Computed values

| Compound | Space group | System | Theory | Remark | Result |
|---|---|---|---|---|---|
| dissociative electron ionisation of an isolated AlH(PH3) molecule into AlH⁺, neutral PH3 and 2 outgoing electrons | - | - | ωB97M-V//ωB97X-D3(BJ) | not checked against measurements | minimum energy thermochemically required for the reaction at 0 K 8.39 eV |
| LuNi2B2C | I4/mmm | r2SCAN structure | PBEsol + Boltzmann transport with a constant relaxation time | the same calculation in r2SCAN missed its lab check on Hall coefficients for a constant mean free path | ordinary R_H (B ∥ a, B → 0, 295 K) -1.65 ×10⁻¹⁰ m³/C; low-field ordinary Hall coeff. (295 K, B ∥ c, n-type negative) -2.03 ×10⁻¹⁰ m³/C; direction-averaged initial slope dρ_H/dB of the ordinary Hall resistivity at 295 K (negative if electron-like) -1.78 ×10⁻¹⁰ m³/C |
| Cl-for-W substitution at the CSL interface of tetragonal WSi2(110) and TiN(111) (N-terminated) | - | Γ = 1/0.71 atoms/nm², 4:9 interface supercell, twisted by 0.2°, TiN lattice strained 1.2% and 0.4% | DFT (r2SCAN) | not checked against measurements; an idealized interface, with no sites tried inside the TiN; the solute relaxes over 1 Å off that site | E_seg,min (from a substitutional site in bulk WSi2, negative if bound) -4.91 eV |
| tantalum metal | Im-3m | Vac_Ta-Mo_Ta pair, lowest-energy structure on the migration pathway | RPBE | the same calculation in PBEsol missed its lab check | relaxation volume -11.1 Å3 |
| gas-phase dissociative ionization e⁻ + Rh(acac)(C4H6) → Rh(C4H6) + acac⁺ (rearranged) + 2 e⁻ | - | acac: acetylacetonato, ligand: butadiene | ωB97M-V//ωB97X-D3(BJ) | not checked against measurements | minimum energy thermochemically required for the reaction at 0 K 12.51 eV |
| amorphous InGaZnO4 with 6.9 OH per nm² | - | surface O atom (bonded to H and Ga, and to Si of the adsorbate; donating an H bond to O; 0.3 Å above the adsorbate-free surface's top heavy atom) beside intact adsorbed SiMe3Cl, coverage 0.86 per nm² | HSE06 ΔSCF on r2SCAN+rVV10 geometries | its lab check passed, but had no case like this; one small patch, and a learned potential made the glass; the surface is metastable, as it has a lower form; partly dissociated, with a bond stretched by over 18%; at best metastable, as a reacted form is lower | O 1s XPS peak position on a binding-energy scale zeroed at the adsorbate-free surface's vacuum level and calibrated with one measured line 537.48 eV; E_B(O 1s) − E_B(substrate O 1s) 2.94 eV |
| otherwise H-covered Ge(110) | - | reaction SnH3* → SnH* + H2(g) (elimination from an adsorbed fragment; the group's H leaves with one of its own H atoms) at two bonded surface atoms (Ge-SnH3 and Ge-H), 1.36 nm² cell | transition-state theory on rev-vdW-DF2//r2SCAN+rVV10 | not checked against measurements; a higher saddle may lie on the way; the surface rearranged as it relaxed | log k (base 10, s⁻¹), 300 °C 2.4; log k (base 10, s⁻¹), 400 °C 4.0; log k (base 10, s⁻¹), 500 °C 5.2 |
| pristine tungsten (110) substrate | - | surface W atom (bonded to 10 W, and to N of the adsorbate; 0.1 Å above the adsorbate-free surface's top heavy atom) beside intact adsorbed NMe3, adsorption density 0.88 nm⁻² | r2SCAN ΔSCF on r2SCAN+rVV10 geometries | its lab check passed, but had no case like this | tungsten 4f7/2 electron binding energy below the Fermi level after calibration against a single experimental peak 31.31 eV; E_B(W 4f7/2) − E_B(substrate W 4f7/2) -0.08 eV; initial-state contribution to the W 4f7/2 core-level shift relative to the substrate peak 0.11 eV; relaxation contribution to the W 4f7/2 chemical shift with respect to the substrate peak -0.19 eV |
| Be–Pb pair (neutral atoms, isolated) | - | lowest-energy state found, separate α and β spatial orbitals | scalar-relativistic r2SCAN | - | expectation value of S² at a separation of 1 Å 2.01; expectation value of S² at a separation of 1.1 Å 2.01; expectation value of S² at a separation of 1.2 Å 2.01; expectation value of S² at a separation of 1.3 Å 2.02; expectation value of S² at a separation of 1.4 Å 2.05; expectation value of S² at a separation of 1.5 Å 2.08 |
| the gas-phase dissociative ionization e⁻ + SiOF → SiO⁺ + F + 2 e⁻ | - | - | r2SCAN-D4//ωB97X-D3(BJ) | not checked against measurements | minimum energy thermochemically required for the reaction at 0 K 15.23 eV |
| scandium monosilicide (100) | Cmcm | axes: 4.0 × 9.9 × 3.7 Å | RPBE//rev-vdW-DF2 | not checked against measurements | surface energy γ 1.7 J m-2 |
| amorphous SiO2 with 4.1 OH per nm² | - | reaction O-[C3H9Si]* + Ru(EtCp)2 → O-Ru(EtCp)* + [C3H9Si]EtCp (Ru(EtCp)2 = bis(ethylcyclopentadienyl)ruthenium) at a full inhibitor layer of (diethylamino)trimethylsilane (bound by SiMe3(NEt2) + H* → SiC3H9* + C4H11N; 2.8 per nm²), less one molecule per cell,, 1.45 nm² cell | rev-vdW-DF2//r2SCAN+rVV10 | not checked against measurements; one patch of a glass that a learned potential made; the slab has a lower form | adsorbed-product state energy with respect to the isolated reactants 2.79 eV; overall energy change of reaction from isolated reactants to isolated products 3.50 eV |
| ruthenium aluminide | Pm-3m | step edge parallel to [001] between (110) terraces, unreconstructed monolayer-high step on vicinal (430) with 14.7 Å wide terraces, second most favorable edge termination in PBEsol at the midpoint of the chemical potential range, 8-fold Ru as its least coordinated atom, Al-deficient by 0.5 atoms per step repeat compared with bulk plus terraces, at the 13-fold coordinated Al atom with a 3.09 Å bond cutoff | DFT (PBEsol) | - | outward relaxation perpendicular to the vicinal surface relative to the bulk-terminated position -0.15 Å; mean signed deviation of bond lengths from their bulk values -1.7 % |
| gas-phase reaction B(OMe)3 + HF → BF(OMe)2 + MeOH | - | - | r2SCAN-D4//PBE0-D3(BJ) | not checked against measurements | enthalpy of reaction at 298 K -14.3 kJ mol⁻¹ |
| non-crystalline Si3N4 with 4.3 surface NH2 and 4.3 surface NH per square nanometer | - | reaction N-H* + Hf(NEtMe)4 → N-Hf(NEtMe)3* + HNEtMe (Hf(NEtMe)4 = tetrakis(ethylmethylamido)hafnium) at a full inhibitor layer of acetylacetone (enol) (bound by Hacac + NH2* → C5H7O2* + NH3; 3.4 per nm²), less one molecule per cell,, 1.16 nm² periodic slab model | rev-vdW-DF2//r2SCAN+rVV10 | not checked against measurements; from a constrained structure, not a true saddle; its edge-sharing tetrahedra may be unusually reactive; one patch of a glass that a learned potential made; the slab has a lower form | E_TS relative to the separated reactants 1.69 eV; E_TS(inhibited) − E_TS(uninhibited), each at its best site 2.27 eV |
| electron-impact ion-pair formation from gas-phase SiCl2(OH2) producing SiCl2⁻ and H2O⁺ | - | - | B2GP-PLYP-D3(BJ)//ωB97X-D3(BJ) | not checked against measurements | minimum energy thermochemically required for the reaction at 0 K 11.73 eV |
| gas-phase reaction AlH(CH3)Cl → AlHCl + CH3 | - | - | a collision-limit estimate on PBE0-D3(BJ) with Lindemann falloff | not checked against measurements | log k upper limit (base 10, k in s⁻¹) at 300 °C and 100 Pa N2 -13.4 |
| dissociative electron ionisation of an isolated SeO2Cl molecule giving neutral SeOCl, O⁺ and 2 outgoing electrons | - | - | PBE0-D3(BJ)//ωB97X-D3(BJ) | not checked against measurements | minimum energy thermochemically required for the reaction at 0 K 16.21 eV |
| amorphous indium zinc oxide with an atomic In:Zn ratio of 1:1 | - | In atom (bonded to 6 O; 2.59 Å from the defect) at interstitial H (charge +1; as a hydroxyl; nearest metals In at 2.3 Å, Zn at 2.5 Å, In at 2.6 Å, In at 2.6 Å and In at 2.9 Å) | HSE06 on r2SCAN geometries | such values missed their lab check, which had only other elements; a learned potential made the glass | C_Q(¹¹⁵In) -203 MHz |
| amorphous organosilicate dielectric (SiCOH) containing one -CH3 group per silicon atom (simulated as Si22C22O33H66) | - | one Ar atom, in the limiting constriction of one cell, whose centre lies 1.78 Å from the nearest atom of the undistorted network, shortest contact 2.56 Å for Ar···H | transition-state theory on r2SCAN+rVV10 | not checked against measurements; the glass is a bond-switching model; uncertain by an order of magnitude or more; a real film may be far more permeable | log10 P at 25 °C for that cell (dilute-gas permeability P in mol/(m·s·Pa)) -21.6; log10 P at 200 °C for that cell (dilute-gas permeability P in mol/(m·s·Pa)) -18.7; log10 P at 400 °C for that cell (dilute-gas permeability P in mol/(m·s·Pa)) -17.2 |
| α-Al2O3 | R-3c | F on O's site next to a vacancy of O, in the lowest form on its migration path | DFT (PBEsol) | the pair may not be bound; a rival form or path lies close; not checked against measurements | minimum eigenvalue of the elastic dipole tensor P(q = +3), electron chemical potential at the VBM (positive for a defect that expands the host) 0.2 eV; intermediate principal value of the elastic dipole tensor (positive = expansive) for charge state +3, Fermi level at the VBM 4.3 eV; maximum principal elastic dipole, charge +3, E_F − E_VBM = 0 (positive for expansion) 23.6 eV |
| layered hexagonal Al0.75Sc0.25N doped with 8.33 cat% La, held flat | - | lattice-matched in plane to wurtzite (0001), biaxially strained by -2%, one SQS supercell (Al32Sc12La4N48) | DFT (PBEsol) | not checked against measurements | lattice parameter a 3.231 Å; lattice parameter c 4.721 Å |
| reaction Ni(Me-amd)* → Ni* + Me-amd* on Al/Ni-terminated NiAl(110) precovered with 4.3 CN per nm² | - | 0.94 nm² cell, Me-amd: N,N'-dimethylacetamidinate | RPBE//rev-vdW-DF2 | the layer rearranges into a higher form than its reference, and a lower one may exist; the saddle has no imaginary mode on a rigid slab; the search may have missed a lower arrangement of the layer | activation energy of the reverse reaction from the separately adsorbed products 0.78 eV |
| Ge2O≡Si• center near the interface of HfO2/SiO2 with Si0.75Ge0.25(001) coherently strained to Si | - | 0.4 Å into the Si0.75Ge0.25 from interface 4, the lower (001) face of Si0.75Ge0.25 against SiO2, total charge -1, reaction: Si-H + H in a bond of the channel → bare Si + H2 | DFT (r2SCAN) | one path at one site in one model; the bonds that change differ from those named; an end point may not be fully relaxed; the products have a lower arrangement; the same calculation in HSE06 missed its lab check | reverse barrier 0.55 eV; energy difference between final and initial states, E_f − E_i 0.88 eV |